Computed values

| crystal | space group | case | method | remark | result | experiment |
|---|---|---|---|---|---|---|
| (100) orthorhombic InMnF₃ surface | Ama2 | film thickness 6.1 Å | hybrid DFT (HSE06) | not the ground state | calculated bandgap energy 3.76 eV | - |
| tetragonal Nb₂Pd₉Sb | P4/mmm | - | DFT-PBEsol | - | D(E) averaged from about 0.4 eV below to about 0.4 eV above E_F 0.716 states/eV per atom | - |
| tetragonal NpOSe | P4/nmm | Sb_Se, 1-in-8 replacement | PBEsol+SOC | doubtful | D(E) averaged from about 0.4 eV below to about 0.4 eV above E_F 1.520 states/eV per atom | - |
| (001) tetragonal Au₅Cu₄ surface | I4/mmm | film thickness 7.3 Å | hybrid DFT (HSE06) | - | calculated bandgap energy 0.00 eV | - |
| tetragonal Zr₂InSn | P4/mmm | - | r2SCAN+SOC | - | D(E) averaged from about 0.4 eV below to about 0.4 eV above E_F 0.502 states/eV per atom | - |
| monoclinic Sn₂Si₄C₃Ge₃ | Pm | neutral v_Si (site 3 of 4), 24-atom supercell, referenced to the pure elements | DFT (LDA) | doubtful: it includes the strain energy of another functional's geometry | formation enthalpy 0.44 eV | - |
| (101̄1) Ru surface | - | film thickness 8.2 Å | HSEsol | - | workfunction 5.05 eV | Ru (hcp, P63/mmc): work function 4.7 eV |
| rhombohedral CsCrTe₂ | R3m | neutral v_Cr, 28-atom supercell, referenced to the pure elements | MACE-MPA-0 (machine-learned potential) | - | formation enthalpy 1.48 eV | - |
| Ta2Co3Sn | P63/mmc | - | PET-OMat-S (machine-learned potential) | - | c44 56.19 GPa; ν (Hill average) 0.327; polycrystalline longitudinal sound velocity 4.841 km s⁻¹; polycrystalline transverse sound velocity 2.454 km s⁻¹; Debye temperature derived from elastic moduli 336.9 K | - |
| rhombohedral B₂PSb | R3m | - | DFT (r2SCAN) | - | unit-cell edge length a 3.474 Å; lattice constant c 34.07 Å | - |
| B2 ScZn | Pm-3m | (110) surface, 11.7 Å film | hybrid DFT (HSE06) | - | calculated bandgap energy 0.00 eV | - |
| tetragonal Ti₂Ir₂Co₂ZnAl | P4̄m2 | neutral Al_Ti (site 1 of 2), 32-atom supercell, referenced to the pure elements | DFT (r2SCAN) | - | formation enthalpy 0.52 eV | - |
| orthorhombic Zr₆MnZn₅ | Immm | - | DFT (r2SCAN) | - | unit-cell edge length a 4.674 Å; cell length b 6.621 Å; lattice constant c 13.95 Å; volumetric mass density 7.150 g/cm3; ⟨d_NN⟩ 2.818 Å; mean nearest-neighbour (NN) distance of zirconium for a coordination number of 14 3.049 Å | - |
| tetragonal KBrF₄ | I4/mcm | neutral v_K, 24 atoms/cell | DFT-PBEsol | - | calculated largest spacing between adjacent energy levels near the Fermi level 3.429 eV; calculated HOMO-LUMO gap 0.000 eV | - |
| tetragonal BaAg₃Sn | I4mm | Cu_Ag (5-fold site), 1-in-15 replacement | r2SCAN+D3(BJ) | - | D(E) averaged from about 0.4 eV below to about 0.4 eV above E_F 0.405 states/eV per atom | - |
| rhombohedral Mg₂Cd₂S₃Te | R3m | As_Te, 1-in-4 replacement | MACE-MPA-0 (machine-learned potential) | - | energy of substitution 1.31 eV | - |
| tetragonal La₂FeAlO₆ | I4/m | neutral v_La, 40 atoms/cell | PBEsol+SOC | not the ground state; doubtful | net spin magnetization integrated over the cell 7.085 Bohr magnetons; largest on-site spin moment 1.504 Bohr magnetons; max. abs. orbital moment on a single atom 0.075 Bohr magnetons | - |
| monoclinic Cd₃ZnSTe₂Se | Pm | - | DFT-PBEsol | - | mean nearest-neighbour (NN) distance of tellurium for a coordination number of 4 2.745 Å; mean nearest-neighbour (NN) distance of selenium for a coordination number of 4 2.622 Å | - |
| (110) tetragonal Mg₃Y₂ surface | P4/mmm | film thickness 5.3 Å | hybrid DFT (HSE06) | - | calculated bandgap energy 0.00 eV | - |
| monoclinic KTeOF₃ | P2₁ | neutral v_F (site 1 of 3), 24 atoms/cell | RS-DDH | doubtful | calculated largest spacing between adjacent energy levels near the Fermi level 4.372 eV | - |
| cubic Ca₄Rh₃H₁₂ | Im3̄m | N_H (1-fold site), 1-in-24 replacement | hybrid DFT (HSE06) | doubtful | energy of substitution 0.79 eV | - |
| AgHg2InSe4 | I-42m | neutral In vacancy, 32-atom cell, from the pure elements | DFT (r2SCAN) | - | formation enthalpy 4.00 eV | - |
| (100) tetragonal K₂PtH₄ surface | P4₂/mnm | film thickness 5.6 Å | hybrid DFT (HSE06) | - | electron affinity χ 1.25 eV | - |
| MgCd5STe5 | P3m1 | - | hybrid DFT (HSE06) | - | calculated largest spacing between adjacent energy levels near the Fermi level 1.580 eV; calculated HOMO-LUMO gap 1.580 eV | - |